With the RPA on the spins' coupling (on r2SCAN+U's orbitals), we obtain for Fe3Si2O8 (space group P21/c) an energy of antiparallel relative to parallel spins in the random phase approximation of -62 meV per magnetic atom.

Calculations on Sc2Cr2O7 (scandium chromium oxide) (space group C2/m) with the RPA on the spins' coupling (on r2SCAN+U's orbitals) yield an energy of antiparallel relative to parallel spins in the random phase approximation of -68 meV per magnetic atom and a RPA cation–anion–cation exchange constant of -68.3 meV.

Calculations on Na2MoF6 (sodium molybdenum fluoride) (space group P-31m) with the RPA on the spins' coupling (on r2SCAN+U's orbitals) (remark: too small to rank the orders) yield an energy of antiparallel relative to parallel spins in the random phase approximation of 0.0 meV per magnetic atom.

With the RPA on the spins' coupling (on r2SCAN+U's orbitals), we obtain for NiTiTeO6 (space group P-31c) an energy of antiparallel relative to parallel spins in the random phase approximation of -3 meV per magnetic atom.

With the RPA on the spins' coupling (on r2SCAN+U's orbitals), we obtain for Y2MnFeO6 (space group P21/c) an energy of antiparallel relative to parallel spins in the random phase approximation of -69 meV per magnetic atom.

Calculations on Ba3Mo2O8 (barium molybdenum oxide) (space group C2) with the RPA on the spins' coupling (on r2SCAN+U's orbitals) yield an energy of antiparallel relative to parallel spins in the random phase approximation of -2 meV per magnetic atom.